PBE+D3(BJ) predicts that the (001) surface of GeSiO4 [P21/c] (9.4 Å film) has an electron affinity of 4.68 eV.

PBE predicts that β-Mg₂P₂O₇ (110) [C2/m] (10.0-Å-thick slab) has an electron affinity of 2.41 eV.

LDA gives the (100) surface of orthorhombic ZnSb [Pbca] (9.4 Å film) an electron affinity of 4.15 eV.

vdW-DF2 gives a sheet of In3Se2S [Cm] (1 layer) an electron affinity of 4.52 eV.